Computed values

| Compound | Symmetry | Functional | Mean electronic dielectric constant ε$_{∞}$ | Static refractive index n(0) averaged over directions | Optical birefringence (extraordinary minus ordinary) |
|---|---|---|---|---|---|
| TiSrF$_{6}$ | R-3 | AM05 | 2.058 | 1.435 | 0.000 |